First-principles data

Crystal  Theory  Distance to the closest Ir atom at the transition state for the easiest surface hop [Å]  Saddle-point height over the outermost atom of the clean surface, lowest-energy hopping path [Å]  net atomic charge from Bader analysis at the saddle of the easiest hop [e]  Adatom spin moment magnitude (Hirshfeld) at the lowest-barrier hopping saddle point [μB]
single gold atom on the (111) face of iridium  r2SCAN+rVV10  2.61  2.21  -0.07  0.00